Simulation summary

compound & space group & method & volume [Å³/atom] \\
\hline
Ta2MoAlN2 & P4/nmm & HSE03 & 12.1 \\